DFT results

Task: estimate the ωB97M(2)//PBE0-D3(BJ) result for the gas-phase reaction GaMe3 → GaMe2 + Me (remark: not checked against measurements).
Answer: BDE_298 321.5 kJ/mol

Task: estimate the CCSD(T)//PBE0-D3(BJ) result for the gas-phase reaction Hf(vinyl)4 → Hf(vinyl)3 + vinyl (remark: not checked against measurements).
Answer: BDE_298 347.8 kJ/mol

Q: What does ωB97M(2)//PBE0-D3(BJ) give for the gas-phase reaction Hf(MeCp)(OiPr)3 → Hf(MeCp)(OiPr)2 + OiPr (remark: not checked against measurements)?
A: The BDE_298 is 480.1 kJ/mol.

Q: What does PBE0-D3(BJ) give for the gas-phase reaction VHCl3 → VCl3 + H (remark: not checked against measurements)?
A: The BDE_298 is 162.3 kJ/mol and the ΔS$_{rxn}$ at 298 K and 1 bar is 105 J/(mol K).

Task: estimate the ωB97M-V//PBE0-D3(BJ) result for the gas-phase reaction TaCl4(OSiMe3) → TaCl4 + OSiMe3 (remark: not checked against measurements).
Answer: BDE_298 458.5 kJ/mol, reaction free energy at 298 K and 1 bar 402 kJ/mol, reaction free energy at 500 K and 1 bar 362 kJ/mol and reaction free energy at 700 K and 1 bar 322 kJ/mol

Task: estimate the ωB97M(2)//PBE0-D3(BJ) result for the gas-phase reaction SnMe3(OAc) → SnMe3 + OAc (remark: not checked against measurements).
Answer: BDE_298 410.1 kJ/mol

Task: estimate the ωB97M(2)//PBE0-D3(BJ) result for the gas-phase reaction BEt → B + Et (remark: not checked against measurements).
Answer: BDE_298 372.0 kJ/mol

Task: estimate the ωB97M-V//PBE0-D3(BJ) result for the gas-phase reaction SiF3(OtBu) → SiF3 + OtBu (remark: not checked against measurements).
Answer: BDE_298 536.8 kJ/mol, reaction free energy at 298 K and 1 bar 483 kJ/mol, reaction free energy at 500 K and 1 bar 444 kJ/mol and reaction free energy at 700 K and 1 bar 405 kJ/mol

Task: estimate the ωB97M-V//PBE0-D3(BJ) result for the gas-phase reaction VH4 → VH3 + H (remark: not checked against measurements).
Answer: BDE_298 161.0 kJ/mol, reaction free energy at 298 K and 1 bar 128 kJ/mol, reaction free energy at 500 K and 1 bar 105 kJ/mol and reaction free energy at 700 K and 1 bar 83 kJ/mol

Task: estimate the PBE0-D3(BJ) result for the gas-phase reaction Sn(dmae)2 → Sn(dmae) + dmae (dmae: 2-dimethylaminoethoxo) (remark: not checked against measurements).
Answer: BDE_298 361.9 kJ/mol and ΔS$_{rxn}$ at 298 K and 1 bar 224 J/(mol K)

Task: estimate the ωB97M(2)//PBE0-D3(BJ) result for the gas-phase reaction ZnCl(NH2) → Zn(NH2) + Cl.
Answer: BDE_298 448.2 kJ/mol

Q: What does ωB97M(2)//PBE0-D3(BJ) give for the gas-phase reaction Sc(MeCp)3 → Sc(MeCp)2 + MeCp (remark: not checked against measurements)?
A: The BDE_298 is 314.3 kJ/mol.

Q: What does ωB97M(2)//PBE0-D3(BJ) give for the gas-phase reaction Sb(tBu)Cl2 → SbCl2 + tBu?
A: The BDE_298 is 231.8 kJ/mol.

Q: What does CCSD(T)//PBE0-D3(BJ) give for the gas-phase reaction TiI3 → TiI2 + I?
A: The BDE_298 is 288.6 kJ/mol.

Q: What does r2SCAN-D4//PBE0-D3(BJ) give for the gas-phase reaction BMe2(OtBu) → BMe(OtBu) + Me (remark: not checked against measurements)?
A: The BDE_298 is 382.4 kJ/mol.

Q: What does r2SCAN-D4//PBE0-D3(BJ) give for the gas-phase reaction NbO(OH)3 → NbO(OH)2 + OH (remark: not checked against measurements)?
A: The BDE_298 is 496.8 kJ/mol.

Task: estimate the PBE0-D3(BJ) result for the gas-phase reaction Zr(MeCp)(OiPr)3 → Zr(MeCp)(OiPr)2 + OiPr (remark: not checked against measurements).
Answer: BDE_298 434.0 kJ/mol and ΔS$_{rxn}$ at 298 K and 1 bar 187 J/(mol K)

Task: estimate the PBE0-D3(BJ) result for the gas-phase reaction Zr(OMe)4(NCMe) → Zr(OMe)4 + MeCN (NCMe: acetonitrile) (remark: not checked against measurements).
Answer: BDE_298 24.6 kJ/mol and ΔS$_{rxn}$ at 298 K and 1 bar 123 J/(mol K)

Q: What does ωB97M-V//PBE0-D3(BJ) give for the gas-phase reaction SnMe3Br → SnMe3 + Br?
A: The BDE_298 is 352.7 kJ/mol, the reaction free energy at 298 K and 1 bar is 313 kJ/mol, the reaction free energy at 500 K and 1 bar is 285 kJ/mol and the reaction free energy at 700 K and 1 bar is 258 kJ/mol.

Task: estimate the r2SCAN-D4//PBE0-D3(BJ) result for the gas-phase reaction In(SiH3)3 → In(SiH3)2 + SiH3 (remark: not checked against measurements).
Answer: BDE_298 233.8 kJ/mol

Q: What does PBE0-D3(BJ) give for the gas-phase reaction PCl2(OMe) → PCl2 + OMe (remark: not checked against measurements)?
A: The BDE_298 is 341.4 kJ/mol and the ΔS$_{rxn}$ at 298 K and 1 bar is 173 J/(mol K).

Q: What does ωB97M-V//PBE0-D3(BJ) give for the gas-phase reaction Si(NMe2)3(O2CH) → Si(NMe2)3 + O2CH (remark: not checked against measurements)?
A: The BDE_298 is 542.1 kJ/mol, the reaction free energy at 298 K and 1 bar is 484 kJ/mol, the reaction free energy at 500 K and 1 bar is 444 kJ/mol and the reaction free energy at 700 K and 1 bar is 404 kJ/mol.

Task: estimate the ωB97M-V//PBE0-D3(BJ) result for the gas-phase reaction HfCl3(NC4H8) → HfCl3 + NC4H8 (NC4H8: pyrrolidino) (remark: not checked against measurements).
Answer: BDE_298 394.1 kJ/mol, reaction free energy at 298 K and 1 bar 344 kJ/mol, reaction free energy at 500 K and 1 bar 307 kJ/mol and reaction free energy at 700 K and 1 bar 270 kJ/mol

Q: What does PBE0-D3(BJ) give for the gas-phase reaction BH2(OtBu) → BH(OtBu) + H (remark: not checked against measurements)?
A: The BDE_298 is 412.4 kJ/mol and the ΔS$_{rxn}$ at 298 K and 1 bar is 120 J/(mol K).

Q: What does ωB97M-V//PBE0-D3(BJ) give for the gas-phase reaction BH → B + H (remark: not checked against measurements)?
A: The BDE_298 is 347.3 kJ/mol, the reaction free energy at 298 K and 1 bar is 319 kJ/mol, the reaction free energy at 500 K and 1 bar is 298 kJ/mol and the reaction free energy at 700 K and 1 bar is 277 kJ/mol.

Q: What does ωB97M(2)//PBE0-D3(BJ) give for the gas-phase reaction Ni(CO)3(SMe2) → Ni(CO)2(SMe2) + CO (remark: this method missed its lab check)?
A: The BDE_298 is 144.8 kJ/mol.

Q: What does CCSD(T)//PBE0-D3(BJ) give for the gas-phase reaction TaMe3 → TaMe2 + Me (remark: a ground state's spin is unsure)?
A: The BDE_298 is 306.2 kJ/mol.

Task: estimate the ωB97M(2)//PBE0-D3(BJ) result for the gas-phase reaction ZrCl4(OH2) → ZrCl4 + H2O (remark: not checked against measurements).
Answer: BDE_298 61.6 kJ/mol

Q: What does r2SCAN-D4//PBE0-D3(BJ) give for the gas-phase reaction PH2(NHMe) → PH2 + NHMe (remark: not checked against measurements)?
A: The BDE_298 is 273.5 kJ/mol.

Task: estimate the PBE0-D3(BJ) result for the gas-phase reaction AsMe2(SiMe3) → AsMe2 + SiMe3.
Answer: BDE_298 268.8 kJ/mol and ΔS$_{rxn}$ at 298 K and 1 bar 176 J/(mol K)

Q: What does ωB97M-V//PBE0-D3(BJ) give for the gas-phase reaction Zr(OtBu)4 → Zr(OtBu)3 + OtBu (remark: not checked against measurements)?
A: The BDE_298 is 484.9 kJ/mol, the reaction free energy at 298 K and 1 bar is 430 kJ/mol, the reaction free energy at 500 K and 1 bar is 389 kJ/mol and the reaction free energy at 700 K and 1 bar is 349 kJ/mol.

Q: What does PBE0-D3(BJ) give for the gas-phase reaction MgCp2(NCMe) → MgCp2 + MeCN (NCMe: acetonitrile) (remark: not checked against measurements)?
A: The BDE_298 is 18.8 kJ/mol and the ΔS$_{rxn}$ at 298 K and 1 bar is 106 J/(mol K).